## ordered Sn0.5Si0.5O2 in C2
HSE06@PBE results
computed band-gap energy: 4.13 eV

## AgAl in P2/m, (100) surface, 8.6 Å film
DFT (PBE) results
computed band-gap energy: 0.00 eV

## Ca2GaSb in Amm2, (010) surface, 9.2 Å film
DFT (PBEsol) results
computed band-gap energy: 0.00 eV

## NbMo2 in Fmmm, (010) surface, 6.8 Å film
DFT (r2SCAN) results
computed band-gap energy: 0.00 eV

## GeSb2STe3 in R3m, two-dimensional (2D) nanosheet, 1-layer
rev-vdW-DF2 results
computed band-gap energy: 0.29 eV

## rock-salt SrO in Fm-3m, (110) surface, 7.2 Å film
DFT (PBEsol) results
computed band-gap energy: 1.95 eV
measured: bulk SrO (Fm-3m): band gap = 5.8 eV

## MgO
GW (G0W0 from PBEsol) results
computed band-gap energy: 7.00 eV
measured: band gap = 7.8 eV (rock-salt, approximate)

## In3GaSe4 in I-42m
mBJ results
computed band-gap energy: 0.37 eV